PBEsol run on Cr2CoGaO6 in R3, Ge substituting for Co, 1 in 4 finished: net spin moment of the cell = 25 μB, largest spin moment on one atom = 2.473 μB
r2SCAN run on Cu3AlS4 in I-42m, neutral V_{Cu} (site 2 of 2), supercell size: 40 atoms finished: mean outward shift of the defect site's first shell of neighbours = -0.009 Å, largest shift of a host atom = 0.050 Å
PET-OMat-S (machine-learned potential) run on Ag6ZrSnSe8 in Amm2 finished: transverse speed of sound in a polycrystal = 1.183 km/s, elastic Debye temperature = 131.9 K
TASK run on FrAuSe in Cmcm finished: calculated widest gap near the Fermi level = 2.989 eV, calculated gap between filled and empty levels = 2.989 eV
rVV10 run on Zr2TaSnSe8 in Pm finished: formation energy = -0.90 eV/atom
MS-B86bl run on BaNi3P2 in C2/m, (100) surface, 6.6 Å film finished: calculated band gap = 0.00 eV
LDA run on Ge3Sb2SeTe5 in P1, Sn substituting for Ge (site 2 of 3), 1 in 9 (remark: doubtful: it includes the strain energy of another functional's geometry) finished: substitution energy = -0.31 eV
PBEsol run on NbRuGe (11-20) in P-6m2, 10.6 Å slab finished: surface energy = 2.53 J/m2
r2SCAN run on In2AlAs3 (1 1 0) in Cmc2_1, 12.4 Å slab finished: calculated smallest direct gap = 1.464 eV
MACE-MPA-0 (machine-learned potential) run on Mg4PdAl in I422 finished: lowest optical phonon at the zone centre (negative if imaginary) = 105.6 cm⁻¹
HSE06 run on Sb3Te2 in R-3m finished: calculated band gap = 0.00 eV
r2SCAN+SOC run on Nb5C2 in C2/c, (110) surface, 10.0 Å film (remark: doubtful: it includes the strain energy of another functional's geometry) finished: surface energy = 2.81 J/m2
HSE06 run on anti-NiAs-type niobium(III) nitride, Pb_{Nb}, site fraction 1/18 finished: density of states within about 0.4 eV of the Fermi level = 0.183 states/eV per atom
PBEsol run on Ba3Cu2O6 in I4/mmm finished: volume = 14.8 Å³/atom
HSE06 run on SrRuAlO6 (11-20) in P312, 5.0 Å slab (remark: doubtful: it includes the strain energy of another functional's geometry) finished: surface energy = 0.49 J/m2
r2SCAN run on V5Sb4 in I4/m, W_{V} (12-fold site), site fraction 1/15 finished: density of states within about 0.4 eV of the Fermi level = 0.669 states/eV per atom
r2SCAN run on tantalum heminitride (Ta2N) in P-31m, Li_{Ta}, site fraction 1/18 finished: density of states within about 0.4 eV of the Fermi level = 0.300 states/eV per atom
HSE06 run on LaPtGe3 (1 0 0) in P2/m, 12.7 Å slab (remark: doubtful: it includes the strain energy of another functional's geometry) finished: surface energy = 1.09 J/m2
mBEEF run on Sr3SnGe2F18 in Immm (remark: doubtful: it includes the strain energy of another functional's geometry) finished: energy of mixing from SrSnF6 and SrGeF6 in the Fm-3m structure = 4.292 meV/atom
PBEsol run on tetragonal TlS in I4/mcm, (101) surface, 5.1 Å film finished: ionization energy = 4.87 eV
rVV10 run on PtPdNi2Si2 in P4mm finished: density of states within about 0.4 eV of the Fermi level = 0.204 states/eV per atom
PBEsol run on Ga9Al17PbP18As9 in Imm2 finished: lattice constant a = 11.76 Å, lattice constant b = 11.79 Å, lattice constant c = 16.69 Å
PBEsol run on MnFe3PtPd in Pmm2 (remark: doubtful) finished: lowest optical phonon at the zone centre (negative if imaginary) = 78.28 cm⁻¹
r2SCAN+rVV10 run on CoAs2O6 (10-11) in P-31m, 6.1 Å slab (remark: not the ground state) finished: net magnetic moment = 0.33 μB/atom
PBEsol run on Ti2V2C3 in C2/m finished: shortest distance between two atoms = 1.991 Å
r2SCAN run on VCr4Al (1 0 1) in P4/mmm, 10.9 Å slab (remark: doubtful) finished: work function = 3.95 eV
LDA run on Mg3Pt4Zn in C2/m finished: density of states within about 0.4 eV of the Fermi level = 0.243 states/eV per atom
HSE12 run on CaYPt4In2 in P-6m2 finished: calculated band gap = 0.00 eV
r2SCAN+D3(BJ) run on NbS2 in R3m, sheet, 2 layers finished: cleavage energy = 0.64 J/m2
HSE06 run on VGaO3 (10-10) in P6_3/mmc, 8.2 Å slab finished: ionization energy = 6.17 eV
BEEF-vdW run on BaAu2Ga2 in P4/nmm, Al_{Ga} (4-fold site), site fraction 1/16 finished: substitution energy = 0.07 eV
HSE06 run on Mo7W2Ir3Pt3Al9 in P1 finished: volume = 15.0 Å³/atom